Calculations on Al<sub>8</sub>Te<sub>3</sub>Se<sub>3</sub>S<sub>2</sub> (Pm, monoclinic) with PBE0@PBE yield a calculated minimum direct band gap of 2.242 eV.